First-principles data

Formula & Space group & Functional & Unit-cell edge length a [Å] & Lattice parameter c [Å] & Crystallographic density D$_x$ [g/cm³] & Average distance from each atom to its closest neighbor [Å] & observed \\
\hline
ordered Al$_{0.5}$Ga$_{0.5}$Sb & P-4m2 & DFT (PBE) & 4.405 & 6.215 & 4.685 & 2.695 & - \\
Ga$_2$Sr & P6/mmm & r2SCAN meta-GGA & 4.316 & 4.770 & 4.901 & 2.811 & a = 4.344, c = 4.732 Å (AlB2 type) \\